Simulation summary

Within r²SCAN+rVV10, ordered PtGa0.5Al0.5 (P21) is found to have a D_calc of 13.89 g/cm3, an energy above the lowest-energy combination of other phases of 7 meV per atom, a cohesive energy per atom of 5.64 eV/atom and a total DOS at the Fermi energy of 0.18 per eV per atom.
Y2Te3 (R-3m) was studied in vdW-DF3-opt2, where its D_calc equals 5.52 g/cm3.